Simulation summary

## amorphous InGaZnO4 (cooled at 3 K/ps), In atom (bonded to 6 O; 2.68 Å from the defect) at interstitial H (charge -1; as a hydroxyl; nearest metals Zn at 2.4 Å, Ga at 2.5 Å, In at 2.6 Å, In at 2.7 Å and Zn at 3.0 Å)
r2SCAN meta-GGA results
remark: not checked against measurements; a learned potential made the glass; it may ionize in a larger cell; metals trap two of the electrons, and in HSE06 such forms are almost never as stable as charge +1; includes a lasting rearrangement of the glass; without the cell's charged background, about 0.2 eV higher per unit of positive charge; with the core hole its sign may differ
ΔE_B(In 1s, initial state) with respect to the pristine-film In average: 0.23 eV
In 1s BE shift (initial state only, same atom, defective minus pristine): 0.44 eV